{"formula": "MgPd2Al2", "sg": "P4/mbm", "xc": "r²SCAN", "plasma frequency [eV]": 5.29, "rms Fermi velocity [×10⁵ m/s]": 8.64, "resistivity times mean free path [×10⁻¹⁶ Ω m²]": 15.9, "lowest plasma frequency [eV]": 5.16, "highest plasma frequency [eV]": 5.36, "resistivity times mean free path along best axis [×10⁻¹⁶ Ω m²]": 15.3}
{"formula": "Nd3S4", "sg": "I-43d", "xc": "r²SCAN", "reflectance (450 nm) [%]": 21, "reflectance (550 nm) [%]": 17, "reflectance (633 nm) [%]": 19, "reflectance (650 nm) [%]": 20}